Computed values

| Compound | Space group | measured | Theory | Enthalpy of formation [eV per atom] |
|---|---|---|---|---|
| Cs3Pm2HoS6 | C2/m | - | r2SCAN+rVV10 | -2.2 |
| Cs2Pb2UTe6 | #12 | - | r2SCAN+rVV10 | -0.8 |
| TlCuMn2Cl8 | #147 | - | r2SCAN+U+rVV10 | -1.1 |
| Tl2Sc2ZrSe6 | #12 | - | r2SCAN+rVV10 | -1.5 |
| Sc2HfIr5B2 | #127 | - | r2SCAN | -1.0 |
| C13H10Cl2O3S | #2 | - | r2SCAN+rVV10 | -0.2 |
| Ba2AgAu4Si3 | #115 | - | r2SCAN | -0.5 |
| HgInF | P4/nmm | - | r2SCAN | -1.2 |
| K3La2DyTe6 | #12 | - | r2SCAN+rVV10 | -1.7 |
| BaCd(SO4)2 | C2/m | - | r2SCAN | -2.0 |
| Ba2Au3Ga4Si | #115 | - | r2SCAN | -0.5 |
| YFe4As12 | #204 | - | r2SCAN | -0.3 |
| Sr2ZnSnN | #11 | - | r2SCAN+rVV10 | -0.7 |
| Y4PtS3 | #65 | - | r2SCAN | -2.0 |
| BaCaAg2In2 | #164 | - | r2SCAN | -0.4 |
| Rb2NpPuSe4 | #10 | - | r2SCAN+rVV10 | -1.8 |
| Ca2MgNi4As3 | #115 | - | r2SCAN | -0.7 |
| K2CaEuSb2 | #115 | - | r2SCAN+rVV10 | -0.9 |
| Th2C2S | #15 | - | r2SCAN | -1.2 |
| Sr2Ga3Ge | #69 | - | r2SCAN | -0.6 |
| Rb3Au3Bi2 | #166 | - | r2SCAN+rVV10 | -0.4 |
| Ni5Cu2SiB2 | #127 | - | r2SCAN | -0.2 |
| NiZrTe2 | #64 | - | r2SCAN+rVV10 | -0.8 |
| Na3CoCr3O8 | R-3m | - | r2SCAN+U | -2.0 |
| PrBr2Cl | #11 | - | r2SCAN+rVV10 | -2.4 |
| Ca2YPt4Ge3 | P-4m2 | - | r2SCAN | -0.9 |
| Rb6O | #176 | - | r2SCAN | -0.5 |
| manganese sulfate | #15 | MnSO4 (Cmcm): formation enthalpy = -1064 kJ/mol, or -1.838 eV/atom (298 K) | r2SCAN+U | -1.8 |
| Ba3SrAg2 | C2/m | - | r2SCAN | -0.2 |
| Y6ZnSe5 | #12 | - | r2SCAN | -1.8 |
| Ba2Au3As | #69 | - | r2SCAN | -0.9 |
| Zr2RuCu | #123 | - | r2SCAN | -0.4 |